First-principles data

Calculations on TiYGe [P4/nmm] with PBEsol+DMFT yield a largest screened d-shell local moment in the paramagnetic phase of 0.345 μ_B, a largest unscreened (instantaneous) d-shell local moment of 1.664 μ_B and a quasiparticle mass renormalization of 1.236.
Calculations on Tl2Zn4NbTa [P4/mmm] (1:1 superlattice) with PBEsol+DMFT yield a largest screened d-shell local moment in the paramagnetic phase of 0.085 μ_B, a largest unscreened (instantaneous) d-shell local moment of 1.759 μ_B and a quasiparticle mass renormalization of 1.057.
With PBEsol+DMFT, we obtain for AlPdY2 [Amm2] a largest screened d-shell local moment in the paramagnetic phase of 0.000 μ_B, a largest unscreened (instantaneous) d-shell local moment of 0.752 μ_B and a quasiparticle mass renormalization of 1.002.
Calculations on InCuCoCr [P4/mmm] (2:2 superlattice) with PBEsol+DMFT yield a largest screened d-shell local moment in the paramagnetic phase of 4.039 μ_B and a largest unscreened (instantaneous) d-shell local moment of 4.168 μ_B.
With PBEsol+DMFT, we obtain for CoPt2W [Ama2] a largest screened d-shell local moment in the paramagnetic phase of 0.492 μ_B, a largest unscreened (instantaneous) d-shell local moment of 1.537 μ_B and a quasiparticle mass renormalization of 1.513.
With PBEsol+DMFT, we obtain for AlNiRu2 [Fm-3m] a largest screened d-shell local moment in the paramagnetic phase of 0.171 μ_B, a largest unscreened (instantaneous) d-shell local moment of 1.501 μ_B and a quasiparticle mass renormalization of 1.343.
Calculations on PdTa2 [I4/mcm] with PBEsol+DMFT yield a largest screened d-shell local moment in the paramagnetic phase of 0.013 μ_B, a largest unscreened (instantaneous) d-shell local moment of 0.891 μ_B and a quasiparticle mass renormalization of 1.005.
With PBEsol+DMFT, we obtain for CuCoF4 [P-42_1m] (2:2 superlattice) a largest screened d-shell local moment in the paramagnetic phase of 2.909 μ_B and a largest unscreened (instantaneous) d-shell local moment of 2.924 μ_B.
Calculations on HfV2MoN2 [Imm2] with PBEsol+DMFT yield a largest screened d-shell local moment in the paramagnetic phase of 0.334 μ_B, a largest unscreened (instantaneous) d-shell local moment of 1.839 μ_B and a quasiparticle mass renormalization of 1.305.
Calculations on RuCs2I6 [Fm-3m] with PBEsol+DMFT yield a largest screened d-shell local moment in the paramagnetic phase of 1.775 μ_B and a largest unscreened (instantaneous) d-shell local moment of 2.153 μ_B.
With PBEsol+DMFT, we obtain for IrCo3 [Imm2] a largest screened d-shell local moment in the paramagnetic phase of 0.699 μ_B, a largest unscreened (instantaneous) d-shell local moment of 1.621 μ_B and a quasiparticle mass renormalization of 2.018.
With PBEsol+DMFT, we obtain for GaAlTi4O2 [P-3m1] (2:2 superlattice) a largest screened d-shell local moment in the paramagnetic phase of 0.196 μ_B, a largest unscreened (instantaneous) d-shell local moment of 1.605 μ_B and a quasiparticle mass renormalization of 1.264.
With PBEsol+DMFT, we obtain for Ni2Pt4CoMnFe4 [P4mm] (1:1 superlattice) a largest screened d-shell local moment in the paramagnetic phase of 3.497 μ_B and a largest unscreened (instantaneous) d-shell local moment of 3.667 μ_B.
With PBEsol+DMFT, we obtain for B27 titanium monosilicide a largest screened d-shell local moment in the paramagnetic phase of 0.059 μ_B, a largest unscreened (instantaneous) d-shell local moment of 1.638 μ_B and a quasiparticle mass renormalization of 1.141.
Calculations on Ta2VRu [P4/mmm] with PBEsol+DMFT yield a largest screened d-shell local moment in the paramagnetic phase of 0.182 μ_B, a largest unscreened (instantaneous) d-shell local moment of 1.811 μ_B and a quasiparticle mass renormalization of 1.157.
With PBEsol+DMFT, we obtain for RhCoCr4 [F-43m] (1:1 superlattice) a largest screened d-shell local moment in the paramagnetic phase of 0.417 μ_B, a largest unscreened (instantaneous) d-shell local moment of 1.919 μ_B and a quasiparticle mass renormalization of 1.377.